Calculated properties

According to r2SCAN on HSE06 geometries, a pair made of substitutional N and substitutional O in carbon (Fd-3m, no. 227) (charge 0, spin 1/2, about Cs symmetry, nucleus: C with 4 C at 1.54 to 1.55 Å, 2.51 Å from the atom with the most spin, mean of 2 alike) (remark: in a test radical the isotropic part was over 25% off the all-electron value) has a ¹³C isotropic hyperfine parameter a_iso of 16.4 MHz and a ¹³C anisotropic hyperfine parameter b (A∥ = a + 2b) of 1.48 MHz.
At the hybrid DFT (HSE06) level, a pair made of a Mg atom occupying a Si lattice site and a S atom occupying a C lattice site in 4H-silicon carbide (4H polytype, charge +1, spin 1/2, on the quasi-cubic site of C and the quasi-cubic site of Si, about C1 symmetry, nucleus: C with 4 Si at 1.88 to 1.90 Å, 2.84 Å from the atom with the most spin) shows a ¹³C isotropic hyperfine parameter a_iso of 11.8 MHz, a ¹³C anisotropic hyperfine parameter b (A∥ = a + 2b) of 10.4 MHz, a local spin population from Voronoi analysis of 0.089 electrons, a PAW-sphere s spin population of the atom of 0.004 electrons and a p contribution to the site's PAW-sphere spin magnetisation of 0.056 electrons.